formula & system & method & remark & result \\
\hline
α-cristobalite SiO$_{2}$(101) with 4.9 Q³ silanols/nm² & Si atom (in C3H7ClSi; bonded to C and Cl, and to O of the surface) of the adsorbed product of the step O-Si(nPr)Cl2* + H → O-Si(nPr)Cl* + HCl (earlier: Si(nPr)Cl3 binds at O-H and loses Cl as HCl), coverage 0.61 per nm² & PBEsol ΔSCF on r²SCAN+rVV10 geometries & not checked against measurements; the product may have lower forms & core-level Si 2p3/2 binding-energy shift (relative to Si bonded to C and 3 Cl in gaseous Si(nPr)Cl3) -1.17 eV \\
adsorbate-free Ru (0001) facet & Si atom (bonded to 3 Cl and Si; one of 2 alike) of intact adsorbed Si2Cl6, coverage 0.99 per nm² & r²SCAN ΔSCF on r²SCAN+rVV10 geometries & not checked against measurements; at best metastable, as a reacted form is lower & core-level Si 2p3/2 binding-energy shift (relative to Si bonded to 3 Cl and Si in gaseous Si2Cl6, after adding the adsorbate-free surface's work function) -1.21 eV; initial-state part of the Si 2p3/2 shift (relative to Si bonded to 3 Cl and Si in gaseous Si2Cl6, after adding the adsorbate-free surface's work function) 1.08 eV; final-state (screening) part of the Si 2p3/2 shift (relative to Si bonded to 3 Cl and Si in gaseous Si2Cl6, after adding the adsorbate-free surface's work function) -2.29 eV \\
hydroxylated m-HfO$_{2}$($\bar{1}$11) slab with 2.3 singly coordinated and 2.3 bridge-bonded OH groups per nm² of surface & Si atom (in ClSi; bonded to Cl, and to 2 O of the surface) of reacted SiCl2 (split into ClSi (on Hf and O) and Cl (on Hf)), coverage 0.76 per nm² & r²SCAN ΔSCF on r²SCAN+rVV10 geometries & not checked against measurements; other products may be lower & core-level Si 2p3/2 binding-energy shift (relative to Si bonded to 2 Cl in gaseous SiCl2) -2.57 eV; initial-state part of the Si 2p3/2 shift (relative to Si bonded to 2 Cl in gaseous SiCl2) -0.89 eV; final-state (screening) part of the Si 2p3/2 shift (relative to Si bonded to 2 Cl in gaseous SiCl2) -1.68 eV \\
hydroxyl-terminated α-Al$_{2}$O$_{3}$(0001) at a bridging OH coverage of 15.3 nm⁻² & Si atom (in C3H7Cl2Si; bonded to C and 2 Cl, and to O of the surface) of the adsorbed product of the step O-H* + Si(nPr)Cl3 → O-Si(nPr)Cl2* + HCl, coverage 0.73 per nm² & PBEsol ΔSCF on r²SCAN+rVV10 geometries & not checked against measurements; the product may have lower forms & core-level Si 2p3/2 binding-energy shift (relative to Si bonded to C and 3 Cl in gaseous Si(nPr)Cl3) -2.33 eV \\